DFT results

AgCuIn2Te2Se2 (space group C2) | HSE06 with spin-orbit coupling where it matters, at 300 K | valence-band DOS effective mass md* from HSE06: 0.42 m_e
Rb3GeTe3 (space group C2/c) | r2SCAN+rVV10 | net spin moment: 0.00 μ_B/atom
Al₆Cu₆Y (space group Immm) | r²SCAN | square root of the Fermi-surface average of v_F²: 8.22 10⁵ m/s | ωp (E ∥ a): 6.29 eV | plasma frequency for light polarized along b: 4.93 eV | ωp,c: 4.82 eV
RbEr2Cu3Se5 (space group Cmcm) | r²SCAN (remark: 4f moments left out) | net spin moment: 0.00 μ_B/atom
Sn₈Cd₇TaSb₈As₈ (space group P1) | r2SCAN+rVV10 | max. atomic moment: 0.61 Bohr magnetons | magnetization: 0.00 T | absolute spin polarisation at the Fermi level: 0.00 % | energetic preference for ferromagnetism over the lowest-lying alternative ordering: -5 meV per magnetic atom
InYSr (space group P6₃/mmc) | r²SCAN | incompressibility: 38 GPa
Al₄FeTh (space group Cmcm), double counting: fixed, kelvin: 600, wavelength: 633 | r2SCAN+DMFT at 600 K with a fixed double counting | paramagnetic gap from the DMFT optics calculation: 0.0 eV | R(633 nm) from DMFT: 60 % | DMFT absorption coefficient at 633 nm: 76.2 per μm | conductivity spectral weight from 0 to 0.5 eV in DMFT, normalised to its band-theory value: 92 % | DMFT-calculated solar-weighted absorptance of the optically smooth metal: 38 % | light transmittance τv (metal film, thickness 10 nm, DMFT): 15 %
Ti3Al7 (space group Cmmm) | r²SCAN | mass density: 3.53 g cm⁻³ | ΔE vs. competing phases: 15 meV per atom | cohesion energy: 4.36 eV atom⁻¹ | DOS(EF): 0.40 per eV per atom
Ga₂Si₃O₉ (space group P6₃/mcm) | r²SCAN | electronic dielectric constant: 3.22 | lowest zone-centre optical mode frequency: 60 1/cm | maximum phonon frequency ω_max at Γ (with NAC): 1209 1/cm
Heusler GaVRu₂ | r²SCAN | net spin moment: 0.00 μ_B/atom
Ga₂GeS (space group I4̄2d) | r2SCAN+rVV10 | Eb (hydrogenic donor): 5.6 meV | aB* of a hydrogen-like donor: 85.9 Å | static dielectric constant for point-charge screening: 15.0
inverse perovskite InSc₃N, Bᵢ center | r²SCAN | binding energy Eb of one inserted B atom: -1.46 eV | excess volume of the cell with one added B atom over the pristine cell: 9.8 Å3 | change in total magnetization of the cell upon insertion of one B atom: 0.00 Bohr magnetons
BeTa₄B₃ (space group Amm2), (001) face, slab: large | BEEF-vdW, on RPBE's structures | O adsorption energy (BEEF-vdW): -2.48 eV
GaCd₂LiS₄ (space group I4̄2m) | r2SCAN+rVV10 | net spin moment: 0.00 μ_B/atom
FeUB₄ (space group Pbam) | r2SCAN+rVV10 | elastic shear modulus: 199 GPa | elastic modulus: 463 GPa
InSb₂Se (space group P4/mmm) | r2SCAN+rVV10 | elastic shear modulus: 25 GPa | elastic modulus: 67 GPa